Calculated properties

ordinary Si–Si bond with additional S in the vicinity of the interface of SiO2 with (001) silicon (model 2), 1.9 Å from interface 1 on the Si side | HISS (remark: one site in one model; shallow levels aren't counted; the passivant doesn't stay bonded at the defect; the defect moves or rebonds away from this site) | stable defect charge state q from VBM to CBM of Si: 0.00 e